Calculated properties

Pd_S point defect in suspended monolayer 2H-WS$_2$ by HSE06 (remark: a charge is only barely stable; such values missed their lab check) -> transition level ε(-/0) measured from the VBM 2.36 eV, transition level ε(-/0) measured down from the CBM 0.01 eV, CTL (0/-1) w.r.t. vacuum -3.76 eV
zinc-blende GeSi, silver at the silicon position by r2SCAN with HSE06 band edges (remark: less sure for a partly filled d or f shell) -> transition level ε(-/0) measured from the VBM 0.66 eV, transition level ε(-/0) measured down from the CBM 0.43 eV